First-principles data

crystal	space group	system	functional	remark	result
hexagonal HfRuP	P-62m	relaxed using the r2SCAN functional	LAK + Boltzmann transport with a constant mean free path	the same calculation in r2SCAN missed its lab check; so anisotropic that a polycrystal's value can lie far from the mean	n_H(295 K) from the magnitude of the mean Hall coefficient 0.927 ×10²² cm⁻³; Hall mobility μ_H at 295 K per nanometer of mean free path 4.16 cm²/(V s)
gaseous chlorotrimethylsilane (SiMe3Cl)	-	Cl atom (bonded to Si), free molecule	r²SCAN on r²SCAN+rVV10 geometries	-	Bader effective charge of chlorine in the ground state -0.79 e; final-state Bader charge of Cl, including the core-hole charge 0.03 e
low-density non-crystalline InGaZnO₄ (mass density 4.75 g/cm³)	-	O atom (neighbours Ga at 1.79 Å (which has 4 O), Zn at 1.90 Å (4 O), Zn at 1.92 Å (4 O)), melt-quench model no. 4, without defects, 1 eV smearing, energy calibration from the experimental ZnO peak position	LAK with a full core hole on r²SCAN geometries	not checked against measurements; a learned potential made the glass	O K-edge absorption cross section at the 1st of 2 peaks 0.88 Mb; σ_peak (O K-edge, 2nd of 2 peaks) 0.66 Mb
SiO₂(101) (α-cristobalite, 4.9 single silanols/nm²)	-	band of the O-H stretch of hydrogen-bonded OH bonded to Hf and Si (one mode per cell) at the reacting site before the step O-HfCl3* + H2S → O-HfCl2(SH)* + HCl (earlier: HfCl4 binds at O-H and loses Cl as HCl), supercell cross-section 1.6 nm²	r²SCAN+rVV10	-	average length of the stretching bonds 0.978 Å; axial component of the bond's Cartesian interatomic force constant 42.9 eV/Å²; length of the H···O hydrogen bond 2.15 Å